Simulation summary

- monoclinic Ge2(CN2)N2 (Pc, #7): r²SCAN crystallographic density D_x 3.53 g/cm3, signed distance to the hull of all other phases (positive above) 122 meV atom⁻¹, E_coh 4.92 eV/atom
- rhombohedral BC2N (R3m, #160): HSE06 calculated smallest valence-to-conduction band separation at the same k-point 7.24 eV
- orthorhombic CsLaAlAsTe2 (Cmcm, #63): PBE net magnetization 0.0 μB per atom
- Rb4Fe3Cl12 (I4/mmm): r²SCAN+U+rVV10 net magnetization 0.0 μB per atom